Computed values

magnesium copper oxide MgCuO2 [Cmme], +1.5% uniaxial strain along [010] by GGA-PBEsol (remark: without LO-TO splitting) -> highest-frequency Γ mode without LO–TO splitting 518 1/cm
Cu2In [Cmcm], +0.5% biaxial strain in the (001) plane by CHGNet 0.3.0 (machine-learned potential) (remark: without LO-TO splitting) -> highest-frequency Γ mode without LO–TO splitting 204 1/cm
intermetallic NbPd [Pmma] by MACE-MPA-0 (machine-learned potential) (remark: without LO-TO splitting) -> highest-frequency Γ mode without LO–TO splitting 177 1/cm
BaMgPO4F [C2/c] by HSE (remark: without LO-TO splitting) -> highest-frequency Γ mode without LO–TO splitting 1047 1/cm
hafnium tungsten ruthenium carbide HfWRuC [P-6m2] by GGA-PBEsol (remark: without LO-TO splitting) -> highest-frequency Γ mode without LO–TO splitting 663 1/cm
GaAl3BAs5 [R3m], -1.5% biaxial strain in the (0001) plane by PET-OMat-S (machine-learned potential) (remark: without LO-TO splitting) -> highest-frequency Γ mode without LO–TO splitting 625 1/cm
ordered InP0.8Sb0.2 [Cm] by PET-OMAD-S+D3(BJ) (machine-learned potential) (remark: without LO-TO splitting) -> highest-frequency Γ mode without LO–TO splitting 339 1/cm
Cd3WN4 [I-42m] by GGA-PBEsol (remark: without LO-TO splitting) -> highest-frequency Γ mode without LO–TO splitting 871 1/cm